Calculated properties

1. CaPdBr6 (calcium palladium bromide) in R-3: PBE bulk modulus B0 20 GPa
2. InGaScAlSe6 in R3: SevenNet-0 (machine-learned potential) bulk modulus B0 60 GPa
3. Cs2CdPbF6 (cesium cadmium lead fluoride) in Fm-3m: PBEsol bulk modulus B0 54 GPa
4. β-InSe in P63/mmc: PET-OMat-S+D3(BJ) (machine-learned potential) bulk modulus B0 28 GPa [measured: InSe (γ, R3m): bulk modulus = 24 GPa (single crystal, single-crystal XRD)]